DFT results

crystal	symmetry	case	functional	remark	result	experiment
Ca₂Pd₃	#71	(103) facet	r2SCAN+rVV10	-	E_surf 1.20 J/m^2	-
Ca₄Mg₃In	#166	-	r2SCAN	-	shear elastic modulus 17 GPa; Young's modulus E 42 GPa	-
Ta₅Mo	#123	-	r2SCAN, at 300 K with vibrations	-	mean atomic volume at T = 300 K (r²SCAN, lattice vibrations included) 17.69 A^3/atom	-
defect chalcopyrite HgGa₂S₄	-	-	r2SCAN	-	ρ_calc 4.85 g/cc; decomposition energy ΔEd (compound minus competing phases) -28 meV/atom; energy of cohesion 3.24 eV/atom	density 5 g/cm³ (defect chalcopyrite)
SrCu₂Sb₂	#139	-	r2SCAN	-	average volume per atom 23.0 A^3/atom	-
AlSbO₃	#148	(0001) facet	r2SCAN+rVV10	-	E_surf 0.13 J/m^2	-
NbSn	#194	(101̄0) facet	r2SCAN	-	E_surf 1.27 J/m^2	-
NaSn₃Te₄	#65	(010) facet	r2SCAN+rVV10	-	work function φ 4.62 eV	-
La2SbN	P4/nmm	-	r2SCAN+rVV10	-	average volume per atom 26.8 A^3/atom	-
Cu₂ZnSiTeS₃	#8	-	HSE06	-	calculated minimum direct energy gap 1.93 eV; ρ_calc 4.56 g/cc; decomposition energy ΔEd (compound minus competing phases) 46 meV/atom	-
DyIrGe	#62	-	r2SCAN	-	average volume per atom 18.5 A^3/atom	-
Sc₃Se₃S	#214	-	r2SCAN	-	net spin moment 0.00 Bohr magnetons per atom	-
Mg₄AuSn	#62	-	r2SCAN	-	average volume per atom 21.2 A^3/atom	-
kusachiite (Bi₂CuO₄)	-	(001) facet	r2SCAN	-	E_surf 0.47 J/m^2	-
VP₂O₆	#15	-	r2SCAN+U	-	B0 89 GPa	-
Hg₂CdSe₃	#9	-	HSE06	-	calculated minimum direct energy gap 0.37 eV	-
MgCd2S3	Cmc21	(100) surface	r2SCAN	-	valence band maximum below the vacuum level 6.63 eV	-
Li₂ZnSnSe₄	#121	(110) facet	r2SCAN+rVV10	-	E_surf 0.64 J/m^2	-
SrSn2O3	P21/c	-	HSE06	-	calculated minimum direct energy gap 2.71 eV	-
anti-CdI2-type Ti2O	P-3m1	(0001) surface	r2SCAN	-	work function φ 4.47 eV	-
MnCo	#221	-	r2SCAN+rVV10	-	formation energy from the elements -0.13 eV/atom	-
Cd2B2O5	P-1	-	r2SCAN	-	BTE-calculated LTC along the a axis at 300 K using r2SCAN 2.77 W/mK; b-axis lattice thermal conductivity at 300 K from the Boltzmann transport equation with r2SCAN 2.32 W/mK; lattice thermal conductivity along [001] at 300 K obtained by solving the BTE with r2SCAN force constants 2.19 W/mK; phonon mean free path at 50% cumulative lattice thermal conductivity at 300 K (BTE, r2SCAN) 16.1 nm; average lattice thermal conductivity κL at 300 K without isotope scattering (Boltzmann transport equation, r2SCAN) 2.45 W/mK; τ_4ph⁻¹/τ_tot⁻¹ for heat-carrying modes (r2SCAN-BTE, T = 300 K) 20.6 %	-
TiGe2	Cmcm	(021) surface	r2SCAN	-	E_surf 1.06 J/m^2	-
Sr₅Bi₃O	#62	temperature: 300	Boltzmann equation in r2SCAN+rVV10	without scattering by electrons; metallic, and in good metals electrons carry most of the heat; the lattice part leaves out scattering by electrons, so may be too high	average κ_lat (r2SCAN+vdW, 300 K) 0.587 W/mK; worst-direction phonon thermal conductivity kph at 300 K (Boltzmann transport, r2SCAN) 0.52 W/mK; ratio of maximum to minimum directional lattice thermal conductivity at 300 K from the Boltzmann transport equation with the r2SCAN functional 1.28	-
Cs₂Ti₅O₁₁	#12	-	r2SCANh	-	calculated minimum direct energy gap 4.24 eV; calculated band gap including spin-orbit coupling 4.23 eV; ρ_calc 4.23 g/cc; decomposition energy ΔEd (compound minus competing phases) -3 meV/atom	-
Fe₃P	#225	-	r2SCAN, from the optical spectrum	-	free-carrier plasma energy 6.10 eV	-
Ti₂V₃C₄	#12	-	r2SCAN	-	net spin moment 0.00 Bohr magnetons per atom	-
KNd₂S₃	#194	-	r2SCAN, for the best-conducting or the mean polarisation	-	interband onset energy (interband ε₂ = 1, best-conducting or average polarisation) 1.52 eV; Epl of the lowest plasmon mode (best-conducting or average polarization) 1.36 eV	-
NaGaTe₂	#140	-	r2SCANh	-	average volume per atom 29.1 A^3/atom	-
Sr2NdBiO6	P21/c	-	r2SCAN	4f moments left out	net spin moment 0.00 Bohr magnetons per atom	-
vacancy-ordered double perovskite Cs₂TiI₆	-	-	HSE06	-	calculated minimum direct energy gap 1.82 eV	-
LiSbTe2	R-3m	-	r2SCAN+rVV10 with the gap of HSE06, with independent particles	-	film extinction coefficient at 193 nm 1.22; refractive index n of the film at 193 nm 0.86	-